formula	symmetry	theory	mean interatomic distance between zirconium and its 12 nearest neighbouring atoms [Å]	mean interatomic distance between hafnium and its 12 nearest neighbouring atoms [Å]
Hf7ZrAl4	Cm	r²SCAN	3.084	3.092